DFT results

the reaction Ti(HN(CH3)2)N* → TiN* + HN(CH3)2* on N/Ti-terminated TiN(100) | harmonic transition-state theory on rev-vdW-DF2 (remark: this method missed its lab check on barriers) | lg(k_fwd/s⁻¹) at 200 °C 4.2 | lg(k_fwd/s⁻¹) at 300 °C 5.6 | lg(k_fwd/s⁻¹) at 400 °C 6.5 | log10 of the reverse rate constant in s⁻¹ at 300 °C, per site at unit coverages 9.0
monoclinic HfO2 (space group P21/c), Si on Hf's site next to interstitial N, charge 0, spin 1/2, about C1 symmetry, nucleus: O with 1 Si at 1.68 Å and 2 Hf at 2.14 to 2.20 Å, 2.68 Å from the atom with the most spin | r2SCAN on HSE06 geometries (remark: this charge is never the stable one; in a test radical the isotropic part was over 25% off the all-electron value) | ¹⁷O A_iso -4.84 MHz | ¹⁷O anisotropic hfi parameter (A∥ − a)/2 -2.66 MHz
the aqueous cleavage of the Si-O bond of SiF3-OGe(OH)3 (a cluster model of SiGe's oxide) by OH⁻, 3 further explicit waters, etchant at 1 mol/L, associative path | LC-ωPBE-D3(BJ)/SMD//B3LYP-D4 (remark: this method missed its lab check; the change with temperature is unreliable) | per-bond log10 TST rate (rate in s⁻¹) for 1 M etchant at T = 80 °C 4.0
amorphous oxide of In and Ga in the atomic ratio 1:1, In atom (bonded to 6 O; 2.38 Å from the defect) at interstitial H (charge -1; as a hydroxyl; nearest metals In at 2.4 Å, In at 2.5 Å, Ga at 2.8 Å, In at 2.9 Å and In at 3.0 Å) | r2SCAN meta-GGA (remark: such values missed their lab check, which had only other elements; a learned potential made the glass; it may ionize in a larger cell; metals trap two of the electrons, and in HSE06 such forms are almost never as stable as charge +1; includes a lasting rearrangement of the glass) | ¹¹⁵In quadrupolar coupling constant C_Q -138 MHz | quadrupolar asymmetry 0.45
platinum dialuminide (PtAl₂) (space group Fm-3m), (111) face, outer planes as cut: Al/Al/Pt/Al at depths of 0.0/1.7/2.6/3.4 Å | optB88-vdW//rev-vdW-DF2 (remark: not checked against measurements) | specific surface energy (at mid-range chemical potentials) 2.0 J/m²
InGaZnO₄ quenched into the amorphous state at 270 K ps⁻¹, O atom (bonded to 1 In and 2 Ga; 2.20 Å from the defect) at an O vacancy (charge 0; the missing O was bonded to 2 In and 1 Ga; nearest metals In at 1.7 Å, In at 1.8 Å, Ga at 2.4 Å, Ga at 3.5 Å and In at 3.7 Å) | r2SCAN meta-GGA (remark: such values missed their lab check; a learned potential made the glass; includes a lasting rearrangement of the glass) | ¹⁷O C_Q 5.41 MHz | quadrupolar asymmetry 0.46
SiFCH₃* → SiCH₃* + F* on the Si-terminated (10-11) surface of hexagonal MoSi₂ | harmonic transition-state theory on r2SCAN+rVV10//rev-vdW-DF2 (remark: the same calculation in rev-vdW-DF2 missed its lab check on barriers) | lg(k_fwd/s⁻¹) at 200 °C 7.7 | lg(k_fwd/s⁻¹) at 300 °C 8.5 | lg(k_fwd/s⁻¹) at 400 °C 9.0 | log10 of the reverse rate constant in s⁻¹ at 300 °C, per site at unit coverages 6.8
dissociation of AsF₄ into AsF₃ and F in the gas phase | r2SCAN-D4//ωB97X-D3(BJ) (remark: not checked against measurements) | energy required to break the bond at T = 0 K 1.71 eV
fourth intermediate in the aqueous cleavage of the Si-N bond of Si(NH2)2F-NHSiH3 (a cluster model of silicon nitride) by acid hydrolysis with H3O⁺, 3 further explicit waters, etchant at 1 mol/L, associative path; at this point: adduct | ωB97M-V/SMD//B3LYP-D4 | Si-N Wiberg bond order (bond to the leaving group) 0.68 | IAO-derived charge of the silicon center 1.81 e | IAO charge on the leaving N -1.20 e
halite-type ZnO with magnesium replacing 4.17% of the host cations, stress-free, one quasi-random Zn46Mg2O48 cell | DFT (PBEsol) (remark: not checked against measurements) | cell length a 4.262 Å
skutterudite-type NiSb₃, r2SCAN structure | r2SCAN + Boltzmann transport with a constant mean free path (remark: not checked against measurements) | Δρ⊥/ρ0 (orbital, averaged over three axes, Bλ = 100 T·nm) 3.7 % | Δρ⊥/ρ0 (orbital, averaged over three axes, Bλ = 1000 T·nm) 49 % | orbital contribution to the longitudinal magnetoresistance at Bλ = 100 T nm, averaged over x, y and z 1.4 % | orbital contribution to the longitudinal magnetoresistance at Bλ = 1000 T nm, averaged over x, y and z 16 %
zinc-blende GeSi (space group F-43m), point defect Mg_Si, ordered model, charge -2, no free-carrier scattering | HSE06 (partly with r2SCAN force constants) + T-matrix and Boltzmann transport (remark: the same calculation in r2SCAN missed its lab check on dopants that give free carriers; the change in the bonds probably reaches beyond the atoms calculated; the real, disordered material conducts heat much less well) | phonon thermal conductivity at room temperature and a defect density of 1 × 10¹⁷ cm⁻³ 132 W m-1 K-1 | phonon thermal conductivity at room temperature and a defect density of 1 × 10¹⁸ cm⁻³ 127 W m-1 K-1 | κL at room temperature with 1 × 10¹⁹ defects/cm³ 99.8 W m-1 K-1 | κL at room temperature with 1 × 10²⁰ defects/cm³ 51.3 W m-1 K-1 | phononic thermal conductivity at room temperature with 1 × 10²¹ defects per cubic centimetre 18.8 W m-1 K-1